* Hf5ZrRu6 (Cmmm), point defect Ru_Hf[0] (site 2 of 3), supercell size: 36 atoms, reference: pure elements: HSE (remark: doubtful: it includes the strain energy of another functional's geometry) formation energy E_f 3.64 eV
* LiSc2NbO6 (R3), point defect W_Nb, substitution level 1/4: PBEsol+U net magnetic moment of the simulation cell (spin only) 1 μ_B